Computed values

1. dissociation of gaseous GaH(AsH$_3$) into GaH and AsH$_3$: r2SCAN-D4//ωB97X-D3(BJ) (remark: not checked against measurements) ΔE$_{diss}$(0 K) 0.24 eV
2. gas-phase dissociation Ge(NMe2)4 → Ge(NMe2)3 + NMe2: ωB97M-V//ωB97X-D3(BJ) (remark: not checked against measurements) ΔE$_{diss}$(0 K) 3.13 eV
3. dissociation of gaseous LaH$_2$(NH$_2$) into LaH$_2$ and NH$_2$: CCSD(T)//ωB97X-D3(BJ) (remark: not checked against measurements) ΔE$_{diss}$(0 K) 4.18 eV
4. gas-phase dissociation Ru(CO)(CNMe) → Ru(CO) + CNMe, CNMe: methyl isocyanide: ωB97M-V//ωB97X-D3(BJ) (remark: not checked against measurements; unsure, as CCSD(T) disagrees; a ground state's spin is unsure) ΔE$_{diss}$(0 K) 1.50 eV
5. Cl atom loss from gaseous GeCl$_3$Br to form GeCl$_2$Br: B2GP-PLYP-D3(BJ)//ωB97X-D3(BJ) (remark: not checked against measurements) ΔE$_{diss}$(0 K) 3.71 eV
6. Br atom loss from gaseous PCl$_2$Br to form PCl$_2$: PBE0-D3(BJ)//ωB97X-D3(BJ) (remark: not checked against measurements) ΔE$_{diss}$(0 K) 2.61 eV
7. gas-phase atomization of NbS to Nb + S: PBE0-D3(BJ)//ωB97X-D3(BJ) (remark: not checked against measurements) ΔE$_{diss}$(0 K) 5.27 eV
8. the gas-phase dissociation TaCl4(NHtBu) → TaCl4 + NHtBu: r2SCAN-D4//ωB97X-D3(BJ) (remark: not checked against measurements) ΔE$_{diss}$(0 K) 3.37 eV
9. the gas-phase dissociation TiOI2 → TiI2 + O: r2SCAN-D4//ωB97X-D3(BJ) (remark: not checked against measurements) ΔE$_{diss}$(0 K) 6.79 eV
10. O atom loss from gaseous SeO$_2$Br to form SeOBr: CCSD(T)//ωB97X-D3(BJ) (remark: not checked against measurements) ΔE$_{diss}$(0 K) 2.50 eV
11. gas-phase dissociation Al(C5Me5)Me → AlMe + C5Me5: PBE0-D3(BJ)//ωB97X-D3(BJ) (remark: not checked against measurements) ΔE$_{diss}$(0 K) 1.98 eV
12. Cl atom loss from gaseous LaOCl to form LaO: PBE0-D3(BJ)//ωB97X-D3(BJ) (remark: not checked against measurements) ΔE$_{diss}$(0 K) 4.88 eV
13. Br atom loss from gaseous GeF$_3$Br to form GeF$_3$: r2SCAN-D4//ωB97X-D3(BJ) (remark: not checked against measurements) ΔE$_{diss}$(0 K) 3.37 eV
14. dissociation of gaseous TaCl$_4$(OH) into TaCl$_4$ and OH: B2GP-PLYP-D3(BJ)//ωB97X-D3(BJ) (remark: not checked against measurements) ΔE$_{diss}$(0 K) 4.44 eV
15. the gas-phase dissociation SiF2(OiPr) → SiF(OiPr) + F: r2SCAN-D4//ωB97X-D3(BJ) (remark: not checked against measurements) ΔE$_{diss}$(0 K) 4.77 eV
16. gas-phase dissociation Re(O)Me → ReMe + O: ωB97M-V//ωB97X-D3(BJ) (remark: not checked against measurements; includes a large, rough spin-orbit shift) ΔE$_{diss}$(0 K) 6.31 eV